tetragonal SrNbO3 in #127, under uniaxial strain of +0.8% in the [001] direction / DFT (LDA) / lattice constant a 5.590 Å / lattice constant c 4.043 Å / density 6.008 g/cm³ / mean distance to the nearest neighbour 2.129 Å / shortest distance from Nb to its first shell of neighbours 1.999 Å / longest distance from Nb to its first shell of neighbours 2.021 Å
tetragonal yttrium oxytelluride in #139, (001) biaxial strain, ε = +1% / DFT-PBEsol / lattice constant a 3.928 Å / lattice constant c 12.22 Å / density 5.942 g/cm³ / mean distance to the nearest neighbour 2.469 Å / shortest distance from O to its first shell of neighbours 2.232 Å / longest distance from O to its first shell of neighbours 2.232 Å